compound  case  functional  remark  result
gas-phase dissociative ionization e⁻ + AlMe(acac) → Al(acac)⁺ + CH3 + 2 e⁻  acac: acetylacetonato  r²SCAN-D4//ωB97X-D3(BJ)  not checked against measurements  thermodynamic threshold (T = 0 K) 8.55 eV
bare W(110)  reaction Ru(EtCp)2 → C14H17Ru* + H* (by C-H scission; Ru(EtCp)2 = bis(ethylcyclopentadienyl)ruthenium) at a full inhibitor layer of bis(dimethylamino)dimethylsilane (bound by SiMe2(NMe2)2 → SiC4H12N* + C2H6N*; 1.3 per nm²), less one molecule per cell,, 1.48 nm² cell  r²SCAN+rVV10  -  transition-state Bader charge of the reacting W atom 0.29 e; transition-state Bader charge of the reacting C atom -0.41 e; transition-state Bader charge of the reacting H atom -0.15 e